First-principles data

PtSn2(110)/scandium disilicate (010) stack by r2SCAN+rVV10 -> shortest distance across the interface 2.21 Å, interface dipole 0.970 eV